First-principles data

WIrO4 (Cmmm)
functional: LDA
average volume per atom: 10.7 Å³ per atom

Ti2SiGeO8 (Pmma), on the lattice of Sn2SiGeO8
functional: PBEsol
hole effective mass mh* harmonically averaged over directions: 1.710 m_0